Calculated properties

| crystal | theory | remark | barrier to pass through the sheet from where it lands (from above) [eV] | barrier to pass through the sheet from where it lands (from below) [eV] |
|---|---|---|---|---|
| Pt single atom + 21.8° 5/7 tilt GB (B-B bonds) in free-standing h-BN monolayer | RPBE on r²SCAN+rVV10 geometries | not checked against measurements | 3.29 | 3.33 |